| crystal | space group | theory | maximum altermagnetic spin splitting [eV] | mean altermagnetic spin-splitting energy ⟨ΔE⟩ [eV] | stabilization energy of the best altermagnetic state over the best non-altermagnetic state [meV per magnetic atom] |
|---|---|---|---|---|---|
| CrVBr4 | C2/c | r2SCAN+U | 0.16 | 0.032 | 6.6 |